Calculated properties

Compound; System; Theory; N-Ge bond distance at the defect site [Å]; net μ_spin [Bohr magnetons]
monoclinic ZrO2; Ge(Zr)–N(O) complex, charge state -1, 4-fold coordinated O site, C1 symmetry; DFT-r2SCAN; 1.860; 0